Simulation summary

Rb3AuBr2 in I4/mmm, Na substituting for Rb (next to 4 Au and 2 Br), 1 in 15 / r2SCAN / substitution energy: 0.56 eV
Cd2OTe(110) surface in I-42d, #122, 4.1 Å film / r2SCAN / electron affinity: 3.68 eV
Cs2SrSn2Se4 in C2/m, #12, Sn(Se)⁰ defect (7-fold site), 27-atom cell / HSE06 / calculated max. energy gap near EF: 0.730 eV / calculated gap between the highest occupied and lowest unoccupied levels: 0.730 eV / net magnetic moment of the simulation cell (spin only): 2 Bohr magnetons / maximum spin magnetic moment on a single atom: 0.651 Bohr magnetons
V4Mo3(0001) surface in R-3m, #166, 12.4 Å film / r²SCAN+SOC / average DOS within approximately ±0.2 eV of the Fermi level: 0.928 states/eV per atom